DFT results

We ran sX-LDA on Pb3SSeTe [No. 11] and found that its calculated minimum direct band gap is 1.228 eV.
When a (110)-oriented surface of Ti-Nb-W-Al compound TiNbWAl [No. 216] (11.2 Å film) is calculated with DFT-r2SCAN, the surface formation energy is 2.3 J/m^2.
We ran DFT-HSE06 on the (010) surface of TaNbMoP3 [Cm] (8.2 Å film) and found that its average DOS within approximately ±0.2 eV of the Fermi level is 0.461 states/eV per atom.
We ran M05-2X on the Br_F defect (site 6 of 6) in ZnAs2F12 [No. 2] (1 in 36) and found that its calculated width of the largest electronic gap close to EF is 6.785 eV and its calculated electronic gap between occupied and empty levels is 6.785 eV.
We ran DFT-r2SCAN on the V_Cl^{0} defect (site 1 of 2) in barium zinc chloride (BaZnCl4) [No. 60] (24-atom cell) and found that its total magnetic moment per cell is 1 μB and its maximum atom-resolved spin moment is 0.227 μB.
When Zr2TiGeO8 [No. 44] is calculated with DFT-r2SCAN, the calculated minimum direct band gap is 2.631 eV.
When the Bi_Co defect in Heusler NbCo2Al [No. 225] (1 in 16) is calculated with DFT-r2SCAN, the substitution energy E_sub is 4.8 eV.
When a (001)-oriented surface of Sr-Zn-Ga compound SrZnGa2 [No. 63] (13.4 Å film) is calculated with optPBE-vdW, the average DOS within approximately ±0.2 eV of the Fermi level is 0.470 states/eV per atom.
When the arsenopyrite-type FeAsTe(100) surface (11.2 Å film) is calculated with DFT-PBEsol (remark: doubtful: the gap is so narrow that the bands may be crossed or inverted), the calculated energy gap is 0.0 eV.
We ran DFT-PBEsol on a (100)-oriented surface of Ti-Ag compound Ti2Ag3 [No. 129] (5.0 Å film) and found that its magnetic moment per atom is 0.3 μB per atom.
When a (010) film of PbS2 (about 10 Å thick, with Mn for the outermost Pb) is calculated with rMS-RPBEl, the magnetic moment per atom is 1.1 μB per atom.
We ran vdW-DF2 on zirconium iridium platinum silicide (Zr2Ir3PtSi4) [No. 115] and found that its average DOS within approximately ±0.4 eV of the Fermi level is 0.406 states/eV per atom.
We ran DFT-PBEsol on Rb4ZnCdPbSn [No. 8] and found that its volume is 40 Å³ per atom.
When lanthanum aluminum gallium oxide (La4Al3GaO12) [No. 2] is calculated with DFT-r2SCAN, the mean clamped-ion dielectric constant is 4.436 and the direction-averaged n(0) is 2.106.
We ran DFT-r2SCAN on Nb3PS6 [No. 11] and found that its average DOS within approximately ±0.4 eV of the Fermi level is 0.416 states/eV per atom.
We ran DFT-r2SCAN on a (110)-oriented surface of Cr-Ni compound CrNi5 [No. 123] (8.6 Å film) (remark: doubtful: the cells may be in different spin or electronic states, so their differences needn't come from the stated change) and found that its magnetic moment per atom is 1.0 μB per atom.
We ran DFT-r2SCAN on the Zr_i^{0} defect in Y-Zr-Zn compound YZrZn [No. 63] (36-atom cell, from the pure elements) and found that its E_form is 2.8 eV.
When SnGe4C [No. 8] is calculated with OFR2, the average DOS within approximately ±0.4 eV of the Fermi level is 0.118 states/eV per atom.
When a neutral C vacancy (site 2 of 5) in TaNbC2 [P-1] (32-atom cell, from the pure elements) is calculated with optB88-vdW (remark: doubtful: it includes the strain energy of another functional's geometry), the E_form is 0.5 eV.
We ran DFT-PBEsol on a (010)-oriented surface of titanium tantalum oxide (TiTaO4) [No. 14] (9.4 Å film) and found that its maximum atom-resolved spin moment is 0.000 μB.
When the Ir-Co-Al compound IrCo4Al5 [No. 123] is calculated with MACE-MPA-0 (machine-learned potential), the arithmetic mean of the Voigt and Reuss shear moduli is 115.1 GPa, the polycrystalline Young's modulus (Hill) is 289.7 GPa, the C11 is 330.4 GPa, the C12 is 131.2 GPa, the C13 is 142.8 GPa and the C33 is 308.9 GPa.
We ran DFT-r2SCAN on the Co_Cu defect in La-Ni-Cu compound LaNi4Cu [No. 216] (1 in 4) (remark: doubtful) and found that its substitution energy E_sub is 0.3 eV.
When strontium scandium bismuth oxide (Sr2ScBiO6) [No. 14] is calculated with DFT-r2SCAN (remark: doubtful), the electron band mass is 0.64 m0.
When a neutral Bi interstitial in BaRhBiO6 [P312] (27-atom cell) is calculated with DFT-HSE06, the calculated width of the largest electronic gap close to EF is 0.749 eV, the calculated electronic gap between occupied and empty levels is 0.674 eV, the total magnetic moment per cell is 1 μB and the maximum atom-resolved spin moment is 0.650 μB.
When FrNa2AsS4 [No. 121] is calculated with DFT-PBEsol, the formation energy from the elements is -0.8 eV per atom.
We ran DFT-PBEsol on a (100) film of V2MoAu (about 9 Å thick (on the ordered crystal's own axes), with Pt for the outermost Au) and found that its average DOS within approximately ±0.2 eV of the Fermi level is 0.931 states/eV per atom, its spin polarization around the Fermi energy is 13.89 % and its maximum atom-resolved spin moment is 1.881 μB.
When the Nb_Ti^{0} defect (site 1 of 2) in Ti-Ta-Nb-Ru compound Ti3Ta2NbRu6 [No. 139] (24-atom cell) is calculated with DFT-r2SCAN, the mean outward relaxation of the nearest neighbours around the defect is 0.043 angstrom and the maximum host-atom displacement is 0.051 angstrom.
When the (100) surface of Mg2B [C2/m] (10.8 Å film) is calculated with optB86b-vdW, the average DOS within approximately ±0.2 eV of the Fermi level is 0.302 states/eV per atom.
We ran DFT-HSE06 on the V_Pd^{0} defect in Ca-Pd-In compound CaPdIn4 [No. 11] (24-atom cell, from the pure elements) (remark: doubtful: it includes the strain energy of another functional's geometry) and found that its E_form is 2.0 eV.
We ran DFT-HSE06 on the (110) surface of Rb2KCoH6 [Fm-3m] (8.8 Å film) and found that its calculated minimum direct band gap is 2.912 eV.
When the Sn_Sb defect in Al2AsSb [No. 166] (1 in 13) is calculated with DFT-HSE06, the substitution energy E_sub is 0.3 eV.
When the V_Cu^{0} defect (site 3 of 3) in titanium copper oxide (TiCu3O4) [No. 10] (32-atom cell) is calculated with optB88-vdW (remark: doubtful: the moment doesn't fit the electron count, so bands are partly filled on this k-mesh), the total magnetic moment per cell is 2.58 μB and the maximum atom-resolved spin moment is 0.536 μB.